With r²SCAN, we obtain for Au3ZnGa2 [Pmmn] a L* value of 87, a redness (a*) of -2, a b* (CIELAB color) of 1 and a metric chroma C*<sub>ab</sub> of 2.
Calculations on the Sc-Pd-Ag-In compound ScPdAgIn [F-43m, No. 216] with r²SCAN yield a L* value of 70, a redness (a*) of 12, a b* (CIELAB color) of 11 and a metric chroma C*<sub>ab</sub> of 16.
With r²SCAN, we obtain for Mg2ZrPd9 [P4/mmm] a L* value of 84, a redness (a*) of -6, a b* (CIELAB color) of 1 and a metric chroma C*<sub>ab</sub> of 6.
Calculations on La7In3N2 [Cmmm] with r²SCAN yield a L* value of 79, a redness (a*) of 1, a b* (CIELAB color) of 8 and a metric chroma C*<sub>ab</sub> of 8.
Calculations on the Fe-Pd-Pt compound Fe<sub>4</sub>Pd<sub>5</sub>Pt [P4/mmm, No. 123] with r²SCAN yield a L* value of 84, a redness (a*) of 1, a b* (CIELAB color) of 3 and a metric chroma C*<sub>ab</sub> of 4.
With r²SCAN, we obtain for lanthanum magnesium silicide (LaMg<sub>2</sub>Si<sub>2</sub>) [I4/mmm, No. 139] a L* value of 76, a redness (a*) of -1, a b* (CIELAB color) of 4 and a metric chroma C*<sub>ab</sub> of 4.
With r²SCAN, we obtain for chromium rhodium nitride (Cr<sub>3</sub>RhN) [Pm-3m, No. 221] a L* value of 80, a redness (a*) of 1, a b* (CIELAB color) of 4 and a metric chroma C*<sub>ab</sub> of 4.
With r²SCAN, we obtain for the Ca-Y-Zn compound CaY<sub>3</sub>Zn<sub>4</sub> [P4/mmm, No. 123] a L* value of 75, a redness (a*) of 0.00, a b* (CIELAB color) of -1 and a metric chroma C*<sub>ab</sub> of 1.
Calculations on TiTa2Sn [P4/mmm] with r²SCAN yield a L* value of 79, a redness (a*) of 4, a b* (CIELAB color) of 2 and a metric chroma C*<sub>ab</sub> of 4.
With r²SCAN, we obtain for MoRu6Al5 [Cmmm] a L* value of 76, a redness (a*) of -1, a b* (CIELAB color) of -4 and a metric chroma C*<sub>ab</sub> of 4.
With r²SCAN, we obtain for Pd8GaSi2 [C2/m] a L* value of 79, a redness (a*) of 0.00, a b* (CIELAB color) of 3 and a metric chroma C*<sub>ab</sub> of 3.
Calculations on YbPdSn2 [Cmcm] with r²SCAN yield a L* value of 78, a redness (a*) of -2, a b* (CIELAB color) of 2 and a metric chroma C*<sub>ab</sub> of 3.